Simulation summary

## rhombohedral CaTiSn(PO₄)₃ (space group R3c, rhombohedral)
r2SCAN+U results
electrons per atom (filled shells, Ti 3d): 2.1
band centre from the valence band top (filled shells, Ti 3d): -3.46 eV
electrons per atom (filled shells, Sn 5s): 0.6
band centre from the valence band top (filled shells, Sn 5s): -11.08 eV
electrons per atom (filled shells, Sn 5p): 0.9
band centre from the valence band top (filled shells, Sn 5p): -8.45 eV

## La4Pt3Cu (space group Pmm2)
r2SCAN meta-GGA results
electrons per atom (filled shells, Cu 3d): 9.7
band centre from the Fermi level (filled shells, Cu 3d): -3.17 eV

## orthorhombic Ba₃Sb₂F (space group Cmcm, orthorhombic)
r2SCAN+rVV10 results
electrons per atom (filled shells, F 2p): 5.7
band centre from the Fermi level (filled shells, F 2p): -6.25 eV

## rhombohedral SrPd₄CuIn₂ (space group R3̄m, rhombohedral)
r2SCAN meta-GGA results
electrons per atom (filled shells, Pd 4d): 9.5
band centre from the Fermi level (filled shells, Pd 4d): -2.98 eV
electrons per atom (filled shells, Cu 3d): 9.8
band centre from the Fermi level (filled shells, Cu 3d): -2.36 eV
electrons per atom (filled shells, In 5s): 1.2
band centre from the Fermi level (filled shells, In 5s): -6.05 eV

## orthorhombic La₆CoBi₂ (space group Amm2, orthorhombic)
r2SCAN+rVV10 results
electrons per atom (filled shells, Bi 6s): 1.6
band centre from the Fermi level (filled shells, Bi 6s): -10.88 eV
electrons per atom (filled shells, Bi 6p): 3.6
band centre from the Fermi level (filled shells, Bi 6p): -2.53 eV

## orthorhombic Rh₂SbAs (space group Pmn2₁, orthorhombic)
r2SCAN meta-GGA results
electrons per atom (filled shells, As 4s): 1.7
band centre from the Fermi level (filled shells, As 4s): -12.12 eV
electrons per atom (filled shells, As 4p): 3.3
band centre from the Fermi level (filled shells, As 4p): -4.74 eV

## monoclinic La₂Co₂Ni (space group C2/m, monoclinic)
r2SCAN meta-GGA results
electrons per atom (filled shells, Co 3d): 7.8
band centre from the Fermi level (filled shells, Co 3d): -2.16 eV

## orthorhombic MgP₂ (space group Cmce, orthorhombic)
r2SCAN meta-GGA results
electrons per atom (filled shells, P 3p): 3.9
band centre from the valence band top (filled shells, P 3p): -3.47 eV